First-principles data

Ru₄RhCoAl₆ (P4mm) | MACE-MPA-0 (machine-learned potential) | bulk modulus B: 199 GPa
MoWSi2O8 (Immm) | PET-OMat-S (machine-learned potential) | bulk modulus B: 219 GPa
CaSn3Te4 (Pm-3m) | PBEsol | bulk modulus B: 47 GPa
Mg2BeCd2Te5 (R3m) | PET-OMat-S (machine-learned potential) | bulk modulus B: 37 GPa
NaLiCa₂H₂Si₂O₈ (P1) | MACE-MPA-0+D3(BJ) (machine-learned potential) | bulk modulus B: 77 GPa
Zn₅S₄Te (I4̄m2) | Stillinger-Weber (force field) | bulk modulus B: 88 GPa
Na₃Ta₂NbO₉ (P3̄m1) | MACE-MPA-0 (machine-learned potential) | bulk modulus B: 184 GPa
WMoAl10 (P312) | PBE | bulk modulus B: 124 GPa
MgCdCl4 (C2/m) | MACE-MPA-0+D3(BJ) (machine-learned potential) | bulk modulus B: 25 GPa
Sn₃Si₅ (P4̄3m) | GFN1-xTB (tight binding) | bulk modulus B: 73 GPa
RuFe₂Ni (P4/mmm) | PET-OMat-S (machine-learned potential) (remark: doubtful: it relaxed to a cell whose proportions differ from the given one's by over 8%) | bulk modulus B: 163 GPa
Ge₁₃Si (R3m) | GFN1-xTB (tight binding) | bulk modulus B: 70 GPa
Ti₂TaAl₃ (Pmmm) | MACE-MPA-0 (machine-learned potential) | bulk modulus B: 146 GPa
Ni₃Cd₂Sn₂ (C2/m) | MACE-MPA-0 (machine-learned potential) | bulk modulus B: 82 GPa
CsCl-type LiAg (Pm3̄m) | PET-OMAD-S (machine-learned potential) | bulk modulus B: 48 GPa
InGaS₃ (R3c) | PBE | bulk modulus B: 75 GPa
Mg₄Cd₄S₄TeSe₃ (Imm2) | PET-OMAD-S (machine-learned potential) | bulk modulus B: 50 GPa
TiWAlSn₃ (Cc) | PET-OMAD-S (machine-learned potential) | bulk modulus B: 104 GPa
HfZrCl8 (P2) | PET-MAD-S 1.6+D3(BJ) (machine-learned potential) | bulk modulus B: 12 GPa
TaNb₂VO₈ (P1̄) | CHGNet 0.3.0 (machine-learned potential) | bulk modulus B: 154 GPa
TaNbN₂ (P3̄m1) | PET-OMAD-S (machine-learned potential) | bulk modulus B: 305 GPa
Sn₂SiGeO₈ (Pmmm) | MACE-MPA-0 (machine-learned potential) | bulk modulus B: 202 GPa
Pb₅S₃Te₂ (R3̄m) | PET-MAD-S 1.6 (machine-learned potential) | bulk modulus B: 48 GPa
SiSn (Fm-3m) | GFN1-xTB (tight binding) | bulk modulus B: 98 GPa